Computed values

- junction between Ba₀.₅Pb₀.₅ZrO₃ and PbHfO₃ grown on Ba₀.₅Pb₀.₅ZrO₃(001): a dielectric-dependent hybrid+SOC hole barrier from the first layer into the second -0.284 eV, calculated first layer's gap 4.39 eV, calculated second layer's gap 3.01 eV
- junction between In₀.₂₅Ga₀.₇₅As₀.₅₆₂₅P₀.₄₃₇₅ and In₀.₂₅Al₀.₁₂₅Ga₀.₆₂₅As grown on In₀.₁₂₅Al₀.₈₇₅As(001): HSE06+SOC electron barrier from the first layer into the second -0.113 eV, hole barrier from the first layer into the second -0.125 eV, calculated first layer's gap 1.35 eV, calculated second layer's gap 1.11 eV
- trigonal SrZn₂As₂(101̄1) covered by hexagonal MoC(101̄0): r²SCAN+rVV10 shortest distance across 2.03 Å, interface dipole 1.85 eV
- orthorhombic Ba₅Sb₄(201) covered by orthorhombic YF₃(010): r²SCAN+rVV10 work of separation 0.734 J/m², shortest distance across 2.48 Å, interface dipole 0.685 eV
- orthorhombic Ni₂Si(001)/pyroxene-type BiGaO₃(001) contact: r²SCAN+rVV10 with HSE06 band edges (remark: this method failed a lab check: a barrier's change between two metals on one substrate) electron barrier 0.0456 eV, hole barrier 2.90 eV
- cubic SrMg(110) covered by monoclinic NbSb₂(001): r²SCAN+rVV10 work of separation 2.18 J/m², shortest distance across 2.87 Å, contact potential 1.74 eV
- orthorhombic Ca₂Ge(011) covered by cubic TiPtGe(110): r²SCAN+rVV10 work of separation 2.12 J/m², shortest distance across 2.56 Å, interface dipole 1.91 eV
- cubic YNiBi(110)/tetragonal CuInSe₂(110) heterojunction: r²SCAN+rVV10 with HSE06 band edges valence offset (film less substrate) 0.685 eV, conduction offset (film less substrate) 0.162 eV
- CuPd(110) on BaWO4(001) (scheelite structure): r²SCAN+rVV10 spacing 2.25 Å
- tetragonal CuAl₂(211)/tetragonal SrCu₂O₂(100) contact: r²SCAN+rVV10 with HSE06 band edges (remark: this method failed a lab check: a barrier's change between two metals on one substrate) electron barrier 1.52 eV, hole barrier 1.57 eV
- orthorhombic Cu₂SnTe₃(010) covered by cubic HfN(100): r²SCAN+rVV10 work of separation 1.22 J/m², shortest distance across 2.81 Å, contact potential -2.30 eV
- B1 LaBi(100) covered by 3C-Ag(100): r²SCAN+rVV10 work of separation 1.32 J/m², shortest distance across 2.96 Å, contact potential 0.413 eV